Computed values

Sn4PdCo (space group R-3m)
functional: r²SCAN
elastic shear modulus: 35.8 GPa
Young's modulus of elasticity: 95.6 GPa
Poisson's ratio (μ): 0.33
mass per unit volume: 8.47 g/cc
bulk modulus under hydrostatic loading: 96.5 GPa
Ranganathan–Ostoja-Starzewski anisotropy index: 0.05

CaPdF4 (space group I-4m2)
functional: r²SCAN
Pd 4d PDOS per atom integrated over occupied states: 8.4
DOS-weighted average of E − E_VBM over occupied Pd 4d states: -1.37 eV
F 2p PDOS per atom integrated over occupied states: 5.7
DOS-weighted average of E − E_VBM over occupied F 2p states: -3.97 eV

tolbachite (CuCl2) (space group C2/m)
functional: HSE
calculated band gap Eg: 2.9 eV

C30H38S12 (space group P-1)
functional: r²SCAN+rVV10
C 2p PDOS per atom integrated over occupied states: 3.1
H 1s PDOS per atom integrated over occupied states: 0.7
DOS-weighted average of E − E_VBM over occupied H 1s states: -6.41 eV
S 3p PDOS per atom integrated over occupied states: 3.9
DOS-weighted average of E − E_VBM over occupied S 3p states: -4.85 eV